Within r2SCAN ΔSCF on r2SCAN+rVV10 geometries, a surface Ru atom (bonded to 4 H and 9 Ru; 0.1 Å above the adsorbate-free surface's top heavy atom) beside intact adsorbed NH on ruthenium (0001) bearing a complete H adlayer in the fcc positions (coverage 0.99 per nm²) (remark: at best metastable, as a reacted form is lower; a bond of the surface opens) is found to have a binding energy of the Ru 3d5/2 photoemission line (zero at the Fermi level, calibrated using one measured line) of 279.93 eV, a ΔE$_B$(Ru 3d5/2) relative to the substrate line of -0.07 eV, an initial-state component of the Ru 3d5/2 binding energy shift with respect to the substrate line of -0.18 eV and a final-state contribution to the Ru 3d5/2 core-level shift relative to the substrate peak of 0.11 eV.